1. MAX-phase Ti2GaN(0001)/antifluorite Na2O(111) contact: r²SCAN+rVV10 with HSE06 band edges (remark: this method failed a lab check: a barrier's change between two metals on one substrate) barrier height Φ_Bn 2.39 eV, barrier height Φ_Bp 1.20 eV
2. cubic KZnF3(100) on cubic RbHgF3(100): r²SCAN+rVV10 work of separation 0.820 J/m^2, minimum interfacial distance 2.00 angstrom, interface dipole potential step ΔV 0.802 eV
3. fcc Cu(100) on bixbyite Dy2O3(110): r²SCAN+rVV10 (remark: this method failed a lab check: work of separation) work of separation 1.27 J/m^2
4. cubic AlAs(110)/rhombohedral RbHoSe2(10-11) heterojunction: r²SCAN+rVV10 with HSE06 band edges (remark: 4f levels left out) VBO (AlAs − RbHoSe2) 0.671 eV, CBO (AlAs − RbHoSe2) 0.0865 eV
5. orthorhombic BaCO3(001) on hexagonal MoS2(0001): r²SCAN+rVV10 work of separation 0.286 J/m^2, minimum interfacial distance 3.16 angstrom, interface dipole potential step ΔV -0.394 eV
6. α-B6O(01-12)/anosovite-type Ta3N5(110) heterojunction: r²SCAN+rVV10 with HSE06 band edges VBO (B6O − Ta3N5) 0.537 eV, CBO (B6O − Ta3N5) 1.11 eV
7. TiAl3-type NbGa3(112)/t-ZrO2(001) contact: r²SCAN+rVV10 with HSE06 band edges (remark: this method failed a lab check: a barrier's change between two metals on one substrate) barrier height Φ_Bn 1.31 eV, barrier height Φ_Bp 4.38 eV
8. Fm-3m ZrO2(110) on R-3m NaTmS2(10-14): r²SCAN+rVV10 with HSE06 band edges (remark: 4f levels left out) VBO (ZrO2 − NaTmS2) -2.36 eV, CBO (ZrO2 − NaTmS2) -0.532 eV
9. I41/amd Sn(110) on P213 FeSi(110): r²SCAN+rVV10 (remark: this method failed a lab check: work of separation) work of separation 2.44 J/m^2
10. MoPd/a-ZrO2: r2SCAN (remark: a learned potential made the glass) electrode work function (WF) after interface cleavage 4.39 eV, unrelaxed interfacial separation energy per unit area 1.51 J/m^2
11. PbTiO3/PbSn0.5Ti0.5O3 heterostructure (substrate: SrTiO3(001)): a dielectric-dependent hybrid + SOC (remark: this method failed a lab check: barrier for electrons) CBO (PbSn0.5Ti0.5O3 − PbTiO3) 0.451 eV
12. cubic BeSe(100) on antiferroelectric PbZrO3(001): r²SCAN+rVV10 work of separation 1.34 J/m^2, minimum interfacial distance 1.51 angstrom, interface dipole potential step ΔV 1.86 eV
13. Fm-3m Xe(100) on Fm-3m K2PtCl6(100): r²SCAN+rVV10 with HSE06 band edges VBO (Xe − K2PtCl6) -1.46 eV, CBO (Xe − K2PtCl6) 2.59 eV
14. hexagonal WN(0001) on face-centered cubic Au(111): r²SCAN+rVV10 work of separation 4.40 J/m^2, minimum interfacial distance 2.81 angstrom, ΔΦ (WN relative to Au) -0.0242 eV
15. tetragonal Sn(100) on tetragonal Nb5Te4(110): r²SCAN+rVV10 work of separation 0.744 J/m^2, minimum interfacial distance 2.96 angstrom, ΔΦ (Sn relative to Nb5Te4) -0.0700 eV
16. P63/mcm Hf5Al3N(10-10) on Pnma CoB(210): r²SCAN+rVV10 work of separation 3.87 J/m^2, minimum interfacial distance 2.15 angstrom, ΔΦ (Hf5Al3N relative to CoB) -0.665 eV
17. Pna21 BeSiN2(010) on P3121 GeO2(10-11): r²SCAN+rVV10 with HSE06 band edges VBO (BeSiN2 − GeO2) 0.891 eV, CBO (BeSiN2 − GeO2) 1.96 eV
18. Fm-3m Ag(111) on Pnna GeAsSe(001), fit 2: r²SCAN+rVV10 minimum interfacial distance 2.70 angstrom, interface dipole potential step ΔV 0.246 eV
19. 3C-Ag(110) on cubic Y2Ti2O7(110): r²SCAN+rVV10 minimum interfacial distance 2.33 angstrom, interface dipole potential step ΔV 0.795 eV
20. Pm-3m ScRh3(100) on Fm-3m KF(100): r²SCAN+rVV10 (remark: this method failed a lab check: work of separation) work of separation 0.884 J/m^2
21. hexagonal Zr3Al3C5(0001) on hexagonal Mg(0001), lattice match 2: r²SCAN+rVV10 work of separation 1.58 J/m^2, minimum interfacial distance 2.81 angstrom, ΔΦ (Zr3Al3C5 relative to Mg) -1.07 eV
22. cubic HfB12(110) on orthorhombic Si2N2O(110): r²SCAN+rVV10 minimum interfacial distance 1.52 angstrom, interface dipole potential step ΔV 0.434 eV
23. rhombohedral Bi4Se3(0001) on tetragonal SnO2(101): r²SCAN+rVV10 minimum interfacial distance 2.63 angstrom, interface dipole potential step ΔV -1.49 eV
24. cubic NiAl(110) on rhombohedral MoB2(10-14): r²SCAN+rVV10 work of separation 3.14 J/m^2, minimum interfacial distance 2.02 angstrom, ΔΦ (NiAl relative to MoB2) 0.0474 eV